Computed values

Within DFT (r2SCAN), the O–Cl complex (O_{i}–Cl_{C}) in 4H-SiC [P63mc] (4H polytype, charge +1, Cs symmetry) (remark: the structure may be metastable in r2SCAN; may depend on the cell's size and k-points) is found to have a mean distance from O to 2 Si neighbours (for the defect's O) of 1.643 Å and a net spin moment of 0 μB.